First-principles data

Mg₂Hg₂Zn₃Te₇ (space group R3m) by PET-OMat-S (machine-learned potential) (remark: without LO-TO splitting) → highest-frequency Γ mode without LO–TO splitting 260 cm-1
HgP₂ (space group Pna2₁) by DFT (r2SCAN) (remark: without LO-TO splitting) → highest-frequency Γ mode without LO–TO splitting 463 cm-1